Computed values

When ordered Ba1.5Sr0.5CdSb2 in Cm, No. 8 is calculated with HSE06, the highest zone-centre vibration of the computed cell is 142.0 cm⁻¹ and the energy of mixing from Ba2CdSb2 and Sr2CdSb2 in the Cmc21 structure is -8.724 meV/atom.